According to rev-vdW-DF2, an ordered monolayer of the carboxylic acid C9H18O2 (R-COOH → RCOO* + ½ H2, R = octyl) on bare Al(111) (4.15 molecules per nm², 2 per cell) (remark: this kind of calculation missed its lab check) has a monolayer height, measured from the uncoated surface's highest atom to the molecules' highest atom with H omitted of 10.3 angstrom.
According to r²SCAN-D4/SMD//B3LYP-D4, W-O bond breaking by H2O in the water-solvated WO2(OH)-OWO2OH cluster model of WO3 (3 extra explicit H2O, pure water, hydrolysis reaction) (remark: this method missed its lab check; the metal has fewer neighbors than in many solids, so may react far more easily than its film; the metal may hold too few waters; ωB97M-V's barriers on metals are below measured ones; forms with a further bridge, which can be much lower, were left out) has an overall free-energy barrier ΔG‡ (25 °C, largest climb from the reactants or any earlier minimum) of 32.4 kJ/mol and a per-bond log10 TST rate (rate in s⁻¹) in water alone at T = 25 °C of 7.1.
At the PW6B95-D3(BJ)//ωB97X-D3(BJ) level, the homogeneous gas reaction in which ReF6 and Zn(C2H5)2 swap ligands to yield Re(C2H5)F5 and Zn(C2H5)F (remark: not checked against measurements; strong spin-orbit coupling is left out) shows an enthalpy of reaction at 298 K of -48.8 kJ/mol.
At the r2SCAN level, Cu on Au's site in Au (Fm-3m) (remark: not checked against measurements) shows a heat of solution of Cu from bulk copper of 0.00 eV.
According to RPBE//rev-vdW-DF2, the reaction Rh(C2H4)2(acac)* → Rh(CH3C(O)CHC(CH2)O)(C2H4)2* + H* on Rh(111) precovered with 6.4 CH3 per nm² (1.57 nm² cell, acac: acetylacetonate) (remark: the barrier may be too high, as the path starts above the reactants' lowest state; any barrier to entering the layer is left out) has an apparent activation barrier, referenced to the gas-phase reactant of 3.20 eV.
At the RPBE level, C diffusion along the coincidence interface of Rh(111) with N-terminated wurtzite AlN(000-1) (matched at 4:3 surface cells, rotated by 30°, AlN strained by -0.1% and -0.1%) (remark: the same calculation in r2SCAN missed its lab check; an idealized interface) shows a ΔE_sub of C relative to the most stable C state there of 0.53 eV and a relative energy of interstitial C, referenced to the most stable C state there of 0.00 eV.
According to ωB97X-D3(BJ), the transition state of the gas-phase ligand exchange BBr2CH2CH3 + Zn(C2H5)2 → BBr(CH2CH3)2 + Zn(C2H5)Br (singlet path) has a length of the developing zinc–bromine bond of 2.88 angstrom and a MBO of the forming Zn–Br bond of 0.15.
According to DD-PBE0 on HSE06 geometries, Ag on Zn's site next to Al on Zn's site in wurtzite ZnO (P63mc) (charge +1, spin 1/2, about C1 symmetry) has a total net spin on silver atoms of 0.42 electrons, a total net spin on aluminum atoms of 0.00 electrons, a total net spin on oxygen atoms of 0.56 electrons and a total net spin on zinc atoms of 0.02 electrons.
According to DD-r²SCAN, Bi on Al's site in alpha-Al2O3 (R-3c) (net spin 0 μB at charge +2 and 1 μB at charge +1) (remark: such values missed their lab check) has a luminescence band width at 0 K for capture of an electron by the defect with charge +2 of 0.74 eV and an emission bandwidth at 0 K for hole capture by a center of charge +1 of 0.66 eV.
According to LAK on r²SCAN geometries, an In atom (bonded to 6 O; 2.80 Å from the defect) at interstitial H (charge -1; as a hydroxyl; nearest metals Ga at 2.3 Å, Ga at 2.4 Å, In at 2.8 Å, In at 3.0 Å and In at 3.1 Å) in a-InGaO (In:Ga = 3:1) (remark: such values missed their lab check, which had only other elements; a learned potential made the glass; it may ionize in a larger cell; metals trap two of the electrons, and in HSE06 such forms are almost never as stable as charge +1) has a ¹¹⁵In nuclear quadrupole coupling constant (C_Q) of -163 MHz.
According to PBE0-D3(BJ) on r²SCAN+rVV10 geometries, the reaction Se-Se + HBr → Se-Br + H-Se of one molecule with one Se-Se bond in amorphous GeSe2 (at one 2.35 Å bond picked as typical, with the attacked Se bonded to 1 Se and 1 Ge, and the leaving Se to 1 Se and 1 Ge at an angle of 91° to the bond) (remark: not checked against measurements; a learned potential made the glass; includes a lasting rearrangement of the glass) has a ΔE(free molecule + empty glass → pre-reaction complex) of -0.37 eV.
According to PBEsol, the band of the C-C stretch of CH3 bonded to C (mixed with the rock of CH3 bonded to C; O-C stretch of CH bonded to two C and O; the lower in wavenumber of 2 such; one mode per cell) at the reacting site after the step AlMe2(OiPr) → AlMe(OiPr)* + Me* on pristine Mo(110) slab (cell area 1.1 nm²) (remark: the product may have lower forms) has a mean bond distance of the stretching bonds of 1.508 angstrom.